Calculated properties

| Crystal | Symmetry | Case | Method | Remark | Result |
|---|---|---|---|---|---|
| nitrided SiO2 film on the Si(110) substrate | - | Si atom (bonded to 3 Si at 2.35 to 2.37 Å; 0.0 Å from the defect's centre; 0.6 Å into the Si from the interface) at a Si dangling bond (backed by three Si, a centre of the Pb family) (charge -1; 0.6 Å into the Si from the interface) in a stack | r2SCAN ΔSCF on HSE06 geometries | atoms' shifts narrowly missed their lab check; one small model of the interface; the frozen core made Si's shifts 12% too large in test molecules | ΔBE(Si 2p) vs. the interior mean of defect-free Si -1.47 eV |
| SiO2 on strained Si0.75Ge0.25(001) lattice-matched in plane to Si | - | Si atom (bonded to 3 O at 1.63 to 1.64 Å and 1 Si at 2.27 Å; 1.1 Å from the defect's centre; 0.3 Å into the Si0.75Ge0.25 from the interface) at a regular Si-Si bond (charge 0; 1.4 Å into the Si0.75Ge0.25 from the interface) in a stack | HSE06 ΔSCF | atoms' shifts narrowly missed their lab check; one small model of the interface; the alloy is an ordered stand-in; atoms move off their sites; the frozen core made Si's shifts 12% too large in test molecules | Si 2p binding energy shift referenced to the average in the interior of defect-free Si0.75Ge0.25 2.61 eV |
| nitrided SiO2 on the polar faces of 4H-SiC | - | Si atom (bonded to 3 O at 1.61 to 1.64 Å and 1 Si at 2.57 Å; 1.3 Å from the defect's centre; 4.6 Å into the amorphous SiO2 from the interface at the Si face (0001) of 4H-SiC) at an O vacancy (charge 0; 4.6 Å into the amorphous SiO2 from the interface at the Si face (0001) of 4H-SiC) in a stack | r2SCAN ΔSCF on HSE06 geometries | atoms' shifts narrowly missed their lab check; one small model of the interface; the frozen core made Si's shifts 12% too large in test molecules | Si 2p chemical shift relative to the same atom in the absence of the defect -0.72 eV |
| α-quartz silicon(IV) oxide | - | H_i-C_O, charge +1, atom: Si with 3 O at 1.59 to 1.61 Å and 1 C at 1.87 Å, 1.9 Å from the defect | PBEsol ΔSCF on r2SCAN geometries | such values missed their lab check; the frozen core may make Si's shifts 10 to 20% too large; less sure, as charge may have moved towards the hole | change in silicon 2p binding energy from its perfect-crystal value 0.62 eV |
| beta-trisilicon tetranitride | - | Si_N-Si_N, charge 0, on the N site with 3 Si at 1.73 Å, atom: Si with 4 Si at 2.17 to 2.25 Å, part of the defect | HSE06 ΔSCF on r2SCAN geometries | such values missed their lab check; the frozen core may make Si's shifts 10 to 20% too large | change in silicon 2p binding energy from its perfect-crystal value -4.26 eV |
| 4H-carborundum | No. 186 | V_C-N_C, 4H polytype, charge -1, on the C site with 4 Si at 1.89 Å and the C site with 4 Si at 1.88 to 1.90 Å, atom: Si with 2 C at 2.15 to 2.16 Å, 3 Si at 2.32 to 2.42 Å and 1 N at 2.67 Å, 1.1 Å from the defect | HSE06 ΔSCF on r2SCAN geometries | such values missed their lab check; the frozen core may make Si's shifts 10 to 20% too large | silicon 2p core-electron binding energy minus its value at the same site in the defect-free lattice -1.28 eV; Si 2p XPS chemical shift vs. the mean of all silicon sites in the defect-free crystal -1.26 eV |
| elemental silicon (Si) | - | H_i-Sb_Si, charge 0, atom: Si with 1 H at 1.56 Å, 3 Si at 2.33 Å and 1 Sb at 2.88 Å, 1.6 Å from the defect | PBEsol ΔSCF on r2SCAN geometries | such values missed their lab check; one k-point can split like atoms by about 0.3 eV; the frozen core may make Si's shifts 10 to 20% too large; it gave Si-H's shift the wrong sign | change in silicon 2p binding energy from its perfect-crystal value -0.14 eV |
| sinoite (disilicon dinitride oxide) | - | O_N defect, charge +1, atom: Si with 2 O at 1.60 to 1.80 Å and 2 N at 1.69 Å, 1.8 Å from the defect | HSE06 ΔSCF on r2SCAN geometries | such values missed their lab check; the frozen core may make Si's shifts 10 to 20% too large | change in silicon 2p binding energy from its perfect-crystal value 1.63 eV |